DFT results

monoclinic (P21/c) Hf$_{0.5}$Zr$_{0.5}$O$_{2}$ with Al on 3.12% and Y on 3.12% of cation sites and compensating vacancies on 1.56% of O sites, stress-free, one quasi-random Hf15Zr15AlYO63 cell
functional: HSE
remark: not checked against measurements
mean optical permittivity: 4.32

aqueous Ge-Si scission with HF as the etching species (GeH(SiH$_{3}$)$_{2}$-SiH$_{3}$ cluster for SiGe), 3 further explicit waters, etchant at 1 mol/L, direct path with no adduct
functional: ωB97M-V/SMD//B3LYP-D4
remark: this method missed its lab check; ωB97M-V's barriers for Ge and SiGe are far above those from measured etch rates
Gibbs energy barrier at 25 °C (largest rise from the reactants or any minimum reached first): 187.2 kJ/mol
log10 of the Eyring rate per bond in s⁻¹ (25 °C, 1 mol/L of etchant): -20.0
log10 of the second-order Eyring rate constant per bond in L mol⁻¹ s⁻¹ (25 °C, dilute limit): -20.0

HfO$_{2}$ in P2$_{1}$/c, baddeleyite structure, axes a < b < c, β = 100°, in shear on (011) along [100], other stresses relaxed
functional: r²SCAN
remark: past the peak, where the crystal may have given way
volume change (at 12.2% shear strain): 1.2 %

Si(001) surface with a 2×1 surface unit cell and H termination, reaction GeH4(g) + H* → GeH3* + H2(g) (exchange with a surface group; the molecule's Ge atom gives one of its own H atoms to the leaving group, and takes the surface's) at a surface Si atom, 2.36 nm² cell
functional: r²SCAN+rVV10
remark: not checked against measurements
adsorption energy before reaction (negative if bound): -0.19 eV
reaction energy (from the separated reactants to the separated products): -0.30 eV
reaction energy (from the separated reactants to the adsorbed products, before desorption): -0.32 eV
desorption energy of the gaseous product: 0.02 eV

gas-phase reaction Sc(OEt)3 → Sc(OH)(OEt)2 + C2H4
functional: r²SCAN-D4//PBE0-D3(BJ)
remark: not checked against measurements
reaction enthalpy at 298 K: 68.3 kJ/mol

gas-phase ion-pair formation e⁻ + AsH2(vinyl) → AsH2⁻ + C2H3⁺ + e⁻
functional: PBE0-D3(BJ)//ωB97X-D3(BJ)
remark: not checked against measurements
thermochemical threshold energy at 0 K: 10.52 eV

gaseous MeSO3H, name: methanesulfonic acid
functional: binary-encounter-Bethe (BEB) theory on Hartree-Fock orbitals with an ωB97M-V threshold
peak total electron-impact ionization cross section: 9.02 Å²

amorphous Al$_{2}$O$_{3}$ with 7.2 OH/nm², pinacolborane adsorbed, 1.11 nm² cell
functional: rev-vdW-DF2//r²SCAN+rVV10
remark: not checked against measurements; includes a surface proton's move; one patch of a glass that a learned potential made; the slab has a lower form
molecular adsorption energy (negative if bound): -1.08 eV

SiCl$_{4}$ adsorbate on a substrate-free MoS$_{2}$ monolayer, coverage 0.72 per nm², intact
functional: RPBE-D3//r²SCAN+rVV10
remark: not checked against measurements
adsorption energy (negative if bound): -0.42 eV

one V atom on free-standing pristine graphene
functional: HSE06+rVV10 on r²SCAN+rVV10 geometries
remark: the same calculation in r2SCAN+rVV10 missed its lab check
binding energy (at its deepest site, against the free atom, positive if bound): 0.76 eV
energy relative to the free atom (at the transition state for passing through): 6.55 eV

GaP in F-43m, Ca on Ga's site at the antiphase boundary on (110), after sliding sideways from the ideal structure, charge -1, relative to its site in the bulk
functional: HSE06 on r²SCAN geometries (VASP)
remark: not checked against measurements; the reference site may not be converged
site energy (0.9 Å from the fault's middle, beside 3 P and 1 Ga): 0.464 eV
site energy (2.9 Å from the fault's middle, beside 4 P): -0.340 eV

(11$\bar{2}$0) slab in vacuum with 10 cation layers cleaved from bulk wurtzite GaN (space group P6_3mc), with 1 H2O taken up on each face per 29 Å² cell
functional: one-shot HSE06 on r²SCAN+rVV10 orbitals and geometries
remark: not checked against measurements; sensitive to the arrangement of H; the k-mesh can miss a band edge
electron affinity (from the bulk band edge, mean of both faces): 4.32 eV

Al$_{0.67}$Sc$_{0.33}$N, layered hexagonal, buckling suppressed by constraint, La dopant on 8.33% of cation sites, clamped to the wurtzite phase's (0001) plane at +1% biaxial strain, one quasi-random Al28Sc16La4N48 cell
functional: r²SCAN+rVV10
mean Bader charge of Al: 2.50 e
mean Bader charge of Sc: 1.86 e
mean Bader charge of La: 1.74 e
mean Bader charge of N: -2.22 e

a regular Ge-Ge bond near the interface of GeO2 on Ge(001), 1.1 Å into the Ge from interface 1, total charge 0, reaction: among the atoms of Ge-Ge + NH3, a step that breaks Ge-Ge, Ge-Ge, Ge-N and N-H and forms Ge-H, Ge-N and Ge-H
functional: RPBE + transition-state theory with a kT/h prefactor
remark: one path at one site in one model; a more direct path may be much lower; not checked against measurements
log10 of the zero-point-corrected forward rate per second (at 125 °C): -22.9
log10 of the zero-point-corrected forward rate per second (at 400 °C): -8.0
log10 of the zero-point-corrected reverse rate per second (at 125 °C): 7.2
log10 of the zero-point-corrected reverse rate per second (at 400 °C): 9.7

SiCl$_{4}$ adsorbed on OH-terminated amorphous InGaZnO$_{4}$ (6.9 OH nm⁻²), coverage 0.86 per nm², reacted: split into SiCl3 (on O) and Cl (on Ga), 1 Si-Cl bond opened
functional: r²SCAN+rVV10
remark: not checked against measurements; one small patch, and a learned potential made the glass; the surface is metastable, as it has a lower form; other products may be lower
reactive adsorption energy from the gas (negative if exothermic): -2.56 eV

wz-Zn$_{0.67}$Mg$_{0.33}$O with Y and compensating vacancies on 12.5% and 6.25% of the cation lattice sites, respectively, stress-free, one quasi-random Zn23Mg16Y6O48 cell, single domain
functional: HSE
remark: the same calculation in r2SCAN+rVV10 missed its lab check; uncertain, as one strain is very soft
piezoelectric constant d33: 22.7 pm/V
piezoelectric constant d31: -9.1 pm/V
piezoelectric constant d15: -9.9 pm/V

substitutional nitrogen impurity (N_O) in amorphous In-Ga-Zn-O of composition In:Ga:Zn = 1:2:1, at an O site originally bonded to Ga at 1.88 Å, Zn at 2.03 Å, Zn at 2.12 Å, In at 2.32 Å
functional: r²SCAN
remark: a learned potential made the glass; not checked against measurements, and a related check on crystals missed; the RPA puts such levels lower in energy; one site in one model
transition level below conduction band (+1/-1): 1.22 eV

gas-phase ligand exchange Ru(EtCp)(dmpd) + AlH3 → RuH(dmpd) + AlH2(EtCp), dmpd: 2,4-dimethylpentadienyl
functional: ωB97X-D3(BJ)
Ru-C distance (reacting bond in the first reactant): 2.18 Å
Ru-C Mayer bond order (reacting bond in the first reactant): 2.23
Hirshfeld charge on the Ru in the first reactant: 0.34 e
Al-H distance (reacting bond in the second reactant): 1.59 Å
Al-H Mayer bond order (reacting bond in the second reactant): 0.95
Hirshfeld charge on the Al in the second reactant: 0.49 e

BN in F$\bar{4}$3m, shear displacement of 1/2[1$\bar{1}$0] across the (111) slip plane, in the shuffle set, with 2×10²⁰ free electrons per cm³
functional: r²SCAN
remark: not checked against measurements
unstable stacking fault energy (relaxed only along the normal): 7384 mJ/m²
fraction of the slip at the energy's maximum (relaxed only along the normal): 0.5
greatest restoring stress (relaxed only along the normal): 93.33 GPa

the aqueous reaction H3PO4 + Zn(OH)(OZn(OH)(H2O)2)(H2O)2 → Zn(OH)(OP(O)(OH)2)(H2O)2 + Zn(OH)2(H2O)2, undissociated molecules at 1 mol/L in pure water, no explicit solvent
functional: PBE0-D3(BJ)/SMD//B3LYP-D4
remark: checked against only a few measurements
Gibbs energy of reaction at 25 °C: -16.3 kJ/mol

Cu(111) (clean surface), reaction SiH2(NEt2)2 → C8H21N2Si* + H* (by C-H scission; SiH2(NEt2)2 = bis(diethylamino)silane), 1.48 nm² cell, gas at 10 Pa
functional: transition-state theory on rev-vdW-DF2//r²SCAN+rVV10
remark: this method missed its lab check on sticking probabilities; assumes that the H is carried off; with estimated vibrations
log10 of the net rate per site in s⁻¹, ignoring competing reactions (150 °C): 1.7
log10 of the net rate per site in s⁻¹, ignoring competing reactions (250 °C): 0.8
log10 of the net rate per site in s⁻¹, ignoring competing reactions (350 °C): 0.3
log10 of the net rate per site in s⁻¹, ignoring competing reactions (450 °C): -0.1

a-In–Ga–Zn–O with cation ratio In:Ga:Zn = 1:1:2, O atom (bonded to 1 In, 1 Ga and 2 Zn; to 1 In and 3 Zn without the defect; 3.96 Å from the defect) at an O vacancy (charge +2; the missing O was bonded to 2 Ga and 1 Zn; nearest metals Ga at 1.7 Å, Zn at 1.9 Å, Ga at 1.9 Å, Zn at 3.3 Å and In at 3.3 Å)
functional: r²SCAN
remark: not checked against measurements; a learned potential made the glass; the structure isn't a minimum in HSE06; includes a lasting rearrangement of the glass; without the cell's charged background, about 0.2 eV higher per unit of positive charge; with the core hole its sign may differ
initial-state O 1s binding-energy shift (relative to its element's mean in the defect-free film): 0.12 eV
initial-state O 1s binding-energy shift (relative to the same atom without the defect): 0.47 eV

Ru(0001)-(1×1)-H with H in all fcc hollows, C atom (in C6H12; bonded to 2 H and 2 C; one of 2 alike) of reacted 3-hexyne (turned into C6H11 (with H from the slab, on H and Ru)), coverage 0.99 per nm²
functional: RPBE ΔSCF on r²SCAN+rVV10 geometries
remark: its lab check passed, but had no case like this; other products may be lower
core-level C 1s binding energy (from the Fermi level, calibrated to one measured line): 284.22 eV

zincblende InP, Si atom occupying a P lattice site, charge -1
functional: r²SCAN
Bader charge of In (mean over 4 atoms 2.5 Å from the defect's centre): 0.65 e
Bader charge of P (mean over 11 atoms 4.2 Å from the defect's centre): -0.83 e

gas-phase dissociative electron attachment e⁻ + WOCl4(SMe2) → WCl4(SMe2) + O⁻
functional: ωB97M-V//ωB97X-D3(BJ)
remark: not checked against measurements
thermochemical threshold energy at 0 K: 3.96 eV

β-Si$_{3}$N$_{4}$ in P6$_{3}$/m, H at an interstitial site, charge +1, C3 symmetry, local vibrational mode: the 2nd highest of 3, a bend or wag of H across its bond to N, 2-fold degenerate
functional: r²SCAN
share of the mode's kinetic energy (on the defect's H): 0.93
share of the mode's kinetic energy (on an N 1.08 Å from the defect's H): 0.04

gaseous NbCl4(OtBu)
functional: PBE0-D3(BJ)
shortest Nb-Cl distance (centre to ligand): 2.301 Å
longest Nb-Cl distance (centre to ligand): 2.346 Å
Nb-O distance (centre to ligand): 1.782 Å
intrinsic atomic orbital charge on the central Nb: 1.42 e
Bader charge on the central Nb: 2.56 e

substrate-free HfO$_{2}$ film 6 cation layers thick, cut parallel to the (101) plane of the tetragonal P42/nmc crystal, indexed on a 3.6 × 3.6 × 5.2 Å cell, 1×2 cell, bare, doped with 2 Y for Hf and 1 O vacancy per 89 Å² cell, dopants in the outermost cation layer
functional: r²SCAN+rVV10
remark: not checked against measurements; the doped film is only metastable; the k-mesh can miss a band edge
ionisation energy (face near the dopants): 7.05 eV
ionisation energy (far face): 7.19 eV
electron affinity (face near the dopants): 2.13 eV
electron affinity (far face): 2.27 eV
calculated band gap (counting any surface states): 4.9 eV

gaseous RhMe3, name: trimethylrhodium
functional: ωB97M-V//ωB97X-D3(BJ)
Rh 4d share of the orbital emptied by vertical ionization: 89 %
H 1s share of the orbital emptied by vertical ionization: 5 %
root-mean-square radius of the orbital emptied by vertical ionization: 1.2 Å

HfCp2Me2 adsorbed on amorphous SiO2 with 4.1 OH per nm², coverage 0.69 per nm², intact
functional: r²SCAN+rVV10
remark: one small patch, and a learned potential made the glass; the surface is metastable, as it has a lower form
net Bader charge on the adsorbate: 0.06 e
vacuum level shift on adsorption: -0.06 eV

gas-phase reaction InMe2(OtBu) → InMe2(OH) + Me2C=CH2
functional: transition-state theory on PBE0-D3(BJ)
remark: not checked against measurements
log10 of the high-pressure rate constant in s⁻¹ (200 °C): -13.0
log10 of the high-pressure rate constant in s⁻¹ (300 °C): -8.3
log10 of the high-pressure rate constant in s⁻¹ (400 °C): -5.0

a-SiCN:H (39 at.% H, Si$_{36}$N$_{22}$C$_{28}$H$_{54}$), reaction Si-N + H2 → Si-H + H-N of one molecule with one Si-N bond, at one 1.77 Å bond picked as typical, with the attacked Si bonded to 1 N and 3 C, and the leaving N to 3 Si at angles of 113° and 119° to the bond
functional: PBE0-D3(BJ) on r²SCAN+rVV10 geometries
remark: the glass is a bond-switching model; the highest of 2 saddles
calculated gap of the cell at Γ (at the transition state): 5.15 eV